[LAK on r²SCAN geometries] BAs (F-43m) with C on 3.12% of the As sites (1.1×10²¹ cm⁻³), periodic array of neutral dopants, at the undoped r2SCAN lattice, no spin-orbit coupling (remark: not checked against measurements): E_VBM − EF of the pure host at equal hole concentration with a homogeneous compensating background charge = 0.385 eV
[r2SCAN] AlP (F-43m) with 6.25% of the Al atoms replaced by Be (1.5×10²¹ cm⁻³), periodic array of neutral dopants, at the undoped r2SCAN lattice, no spin-orbit coupling (remark: not checked against measurements): E_VBM − EF of the pure host at equal hole concentration with a homogeneous compensating background charge = 0.206 eV
[r²SCAN on r²SCAN+rVV10 geometries] 2H-WSe2 (P63/mmc) with P on 2.08% of the Se sites (6.7×10²⁰ cm⁻³), bulk layered crystal, periodic array of neutral dopants, at the undoped r2SCAN+rVV10 lattice, no spin-orbit coupling (remark: not checked against measurements): rigid-band EV − EF of the undoped host at the same hole density = 0.294 eV, density of states at the Fermi energy for a rigid-band model of the pristine host with equal hole density = 5.3e+21 per eV per cm³
[TASK on r²SCAN geometries] SiGe (F-43m) with 6.25% of the Si atoms replaced by V (1.5×10²¹ cm⁻³), ordered alloy, periodic array of neutral dopants, at the undoped r2SCAN lattice, no spin-orbit coupling (remark: not checked against measurements): rigid-band EV − EF of the undoped host at the same hole density = 0.501 eV, density of states at the Fermi energy for a rigid-band model of the pristine host with equal hole density = 5e+21 per eV per cm³
[r2SCAN] 3C-SiC (F-43m) with B on 1.56% of the Si sites (7.6×10²⁰ cm⁻³), periodic array of neutral dopants, at the undoped r2SCAN lattice, no spin-orbit coupling (remark: not checked against measurements): E_VBM − EF of the pure host at equal hole concentration with a homogeneous compensating background charge = 0.096 eV
[r²SCAN on r²SCAN+rVV10 geometries] γ-InSe (R3m) with As on 3.12% of the Se sites (5.3×10²⁰ cm⁻³), bulk layered crystal, periodic array of neutral dopants, site beside 3 In (in its layer's lower half, along z), at the undoped r2SCAN+rVV10 lattice, site symmetry 3m, no spin-orbit coupling (remark: not checked against measurements; another form is close in energy, and other methods may prefer it): rigid-band EV − EF of the undoped host at the same hole density = 0.312 eV, density of states at the Fermi energy for a rigid-band model of the pristine host with equal hole density = 2.9e+21 per eV per cm³
[TASK on r²SCAN geometries] GaP (F-43m) with 6.25% of the Ga atoms replaced by Zn (1.5×10²¹ cm⁻³), periodic array of neutral dopants, at the undoped r2SCAN lattice, no spin-orbit coupling (remark: not checked against measurements): rigid-band EV − EF of the undoped host at the same hole density = 0.356 eV, density of states at the Fermi energy for a rigid-band model of the pristine host with equal hole density = 6.9e+21 per eV per cm³
[LAK on r²SCAN geometries] InAlP2 (P-4m2) with Zn on 12.5% of the In sites (1.4×10²¹ cm⁻³), ordered alloy, periodic array of neutral dopants, at the undoped r2SCAN lattice, no spin-orbit coupling (remark: not checked against measurements): E_VBM − EF of the pure host at equal hole concentration with a homogeneous compensating background charge = 0.279 eV
[r2SCAN] zinc-blende SiC (3C, F-43m) containing 7.6×10²⁰ Be atoms/cm³ in place of 1.56% of the Si atoms, periodic array of neutral dopants, at the undoped r2SCAN lattice, site symmetry 3m, no spin-orbit coupling (remark: not checked against measurements; another form is close in energy, and other methods may prefer it): rigid-band EV − EF of the undoped host at the same hole density = 0.096 eV, density of states at the Fermi energy for a rigid-band model of the pristine host with equal hole density = 1.1e+22 per eV per cm³
[HSE06 on r²SCAN geometries] bulk ZnSe (F-43m) in which 3.12% of the selenium sites are occupied by nitrogen (impurity density 6.9×10²⁰ cm⁻³), periodic array of neutral dopants, at the undoped r2SCAN lattice, no spin-orbit coupling (remark: not checked against measurements): rigid-band EV − EF of the undoped host at the same hole density = 0.147 eV, density of states at the Fermi energy for a rigid-band model of the pristine host with equal hole density = 7.1e+21 per eV per cm³
[TASK on r²SCAN geometries] InSb (F-43m) with Si on 3.12% of the Sb sites (4.5×10²⁰ cm⁻³), periodic array of neutral dopants, at the undoped r2SCAN+rVV10 lattice, no spin-orbit coupling (remark: not checked against measurements): hole Fermi energy measured down from the top of the valence band = 0.208 eV, depth of EF below the CB edge = 0.621 eV
[HSE06 on r²SCAN geometries] InAlP2 (P-4m2) with Be on 6.25% of the In sites (6.8×10²⁰ cm⁻³), ordered alloy, periodic array of neutral dopants, at the undoped r2SCAN lattice, no spin-orbit coupling (remark: not checked against measurements): hole Fermi energy measured down from the top of the valence band = 0.220 eV, depth of EF below the CB edge = 2.469 eV
[HSE06 on r²SCAN geometries] GaSb (F-43m) with Si on 6.25% of the Sb sites (1.1×10²¹ cm⁻³), periodic array of neutral dopants, at the undoped r2SCAN+rVV10 lattice, no spin-orbit coupling (remark: not checked against measurements): hole Fermi energy measured down from the top of the valence band = 0.383 eV, depth of EF below the CB edge = 1.190 eV
[r2SCAN] bulk BAs (F-43m) in which 1.56% of the boron sites are occupied by magnesium (impurity density 5.7×10²⁰ cm⁻³), periodic array of neutral dopants, at the undoped r2SCAN lattice, no spin-orbit coupling (remark: not checked against measurements): E_VBM − EF of the pure host at equal hole concentration with a homogeneous compensating background charge = 0.252 eV
[LAK on r²SCAN geometries] bulk InAs (F-43m) in which 3.12% of the indium sites are occupied by manganese (impurity density 5.6×10²⁰ cm⁻³), periodic array of neutral dopants, at the undoped r2SCAN+rVV10 lattice, no spin-orbit coupling (remark: not checked against measurements): E_VBM − EF of the pure host at equal hole concentration with a homogeneous compensating background charge = 0.175 eV
[r2SCAN] Si3Ge (P-4m2) with B on 1.04% of the Si sites (3.8×10²⁰ cm⁻³), ordered alloy, periodic array of neutral dopants, site beside 4 Si, at the undoped r2SCAN lattice, site symmetry -42m, no spin-orbit coupling (remark: not checked against measurements; another form is close in energy, and other methods may prefer it): hole Fermi energy measured down from the top of the valence band = 0.186 eV, depth of EF below the CB edge = 0.711 eV
[r2SCAN] Cd-doped GaAlAs2 (P-4m2, 1.4×10²¹ cm⁻³, 12.5% of Ga sites substituted), ordered alloy, periodic array of neutral dopants, at the undoped r2SCAN lattice, no spin-orbit coupling (remark: not checked against measurements): E_VBM − EF of the pure host at equal hole concentration with a homogeneous compensating background charge = 0.285 eV
[LAK on r²SCAN geometries] AlSb (F-43m) with C on 6.25% of the Sb sites (1.1×10²¹ cm⁻³), periodic array of neutral dopants, at the undoped r2SCAN+rVV10 lattice, no spin-orbit coupling (remark: not checked against measurements): rigid-band EV − EF of the undoped host at the same hole density = 0.281 eV, density of states at the Fermi energy for a rigid-band model of the pristine host with equal hole density = 6.1e+21 per eV per cm³
[TASK on r²SCAN+rVV10 geometries] V-substituted 2H-WS2 (P63/mmc, 3.12% of W replaced, N_V = 5.7×10²⁰ cm⁻³), bulk layered crystal, periodic array of neutral dopants, at the undoped r2SCAN+rVV10 lattice, no spin-orbit coupling (remark: not checked against measurements): rigid-band EV − EF of the undoped host at the same hole density = 0.371 eV, density of states at the Fermi energy for a rigid-band model of the pristine host with equal hole density = 2.5e+21 per eV per cm³
[TASK on r²SCAN geometries] AlAs (F-43m) with 6.25% of the As atoms replaced by Ge (1.4×10²¹ cm⁻³), periodic array of neutral dopants, at the undoped r2SCAN lattice, no spin-orbit coupling (remark: not checked against measurements): hole Fermi energy measured down from the top of the valence band = 0.170 eV, depth of EF below the CB edge = 2.377 eV
[HSE06 on r²SCAN geometries] AlAs (F-43m) with 6.25% of the Al atoms replaced by Zn (1.4×10²¹ cm⁻³), periodic array of neutral dopants, at the undoped r2SCAN lattice, no spin-orbit coupling (remark: not checked against measurements): E_VBM − EF of the pure host at equal hole concentration with a homogeneous compensating background charge = 0.241 eV
[TASK on r²SCAN geometries] Zn-doped InAlP2 (P-4m2, 1.4×10²¹ cm⁻³, 12.5% of Al sites substituted), ordered alloy, periodic array of neutral dopants, at the undoped r2SCAN lattice, no spin-orbit coupling (remark: not checked against measurements): rigid-band EV − EF of the undoped host at the same hole density = 0.307 eV, density of states at the Fermi energy for a rigid-band model of the pristine host with equal hole density = 9e+21 per eV per cm³
[TASK on r²SCAN geometries] bulk CdTe (F-43m) in which 3.12% of the tellurium sites are occupied by arsenic (impurity density 4.5×10²⁰ cm⁻³), periodic array of neutral dopants, at the undoped r2SCAN+rVV10 lattice, no spin-orbit coupling (remark: not checked against measurements): E_VBM − EF of the pure host at equal hole concentration with a homogeneous compensating background charge = 0.127 eV